When Li$_6$BiAs in P4/mmm, no. 123 is calculated with MACE-MPA-0 (machine-learned potential), the bulk modulus is 30 GPa.

When YAlN$_2$ in P$\bar{4}$m2, no. 115 is calculated with PBEsol, the bulk modulus is 146 GPa.

We ran MACE-MPA-0 (machine-learned potential) on LaMn$_2$Li$_3$ in P6/mmm, no. 191 (remark: not the ground state) and found that its bulk modulus is 35 GPa.

We ran PET-OMat-S (machine-learned potential) on TiTaSiGe in Pmm2, no. 25 and found that its bulk modulus is 142 GPa.

We ran rSCAN on face-centered cubic rhenium and found that its bulk modulus is 395 GPa. In the lab, Re (P63/mmc) shows a bulk modulus of 360 GPa (298 K).

We ran PET-MAD-S 1.6 (machine-learned potential) on ordered Ga$_{0.5}$Al$_{0.5}$As in P3m1, no. 156 and found that its bulk modulus is 67 GPa.

We ran r2SCAN on zinc blende Si$_{0.5}$Ge$_{0.5}$ in F$\bar{4}$3m, no. 216 and found that its bulk modulus is 84 GPa.

When In$_3$GaNSb$_3$ in Pmm2, no. 25 is calculated with PET-OMAD-S (machine-learned potential), the bulk modulus is 56 GPa.

When HfTa4C5 in Immm is calculated with MACE-MPA-0 (machine-learned potential), the bulk modulus is 362 GPa.

When 1T-hafnium disulfide in P$\bar{3}$m1, no. 164 is calculated with PBE+D3(BJ), the bulk modulus is 39 GPa. Experimentally, it has a bulk modulus of 31.9 GPa.

We ran LDA on PbCaSn$_2$O$_6$ in P4/mmm, no. 123 and found that its bulk modulus is 177 GPa.

When WMo3S8 in Cmcm is calculated with PET-OMat-S+D3(BJ) (machine-learned potential), the bulk modulus is 61 GPa.

We ran GFN1-xTB (tight binding) on Al3PAs2 in I-4m2 and found that its bulk modulus is 68 GPa.

When TiRuC in P$\bar{6}$2m, no. 189 is calculated with PET-MAD-S 1.6 (machine-learned potential), the bulk modulus is 265 GPa.

We ran PBE on B2 RhAl in Pm-3m and found that its bulk modulus is 196 GPa.

We ran r2SCAN+D3(BJ) on SnGeS$_2$Se$_2$ in Pm, no. 6 and found that its bulk modulus is 36 GPa.